Calculated properties

ScMoGe in Pnma by PBEsol => phonon-limited resistivity at 300 K along the best direction 22.56 μΩ cm, ratio of the highest to the lowest resistivity by direction 2.09, phonon-limited resistivity at 77 K by Ziman's formula 3.71 μΩ cm, rise of the phonon-limited resistivity with temperature at 300 K 0.381 % per K, Drude lifetime of the electrons at 300 K 17.7 fs, plasma energy in PBEsol 2.94 eV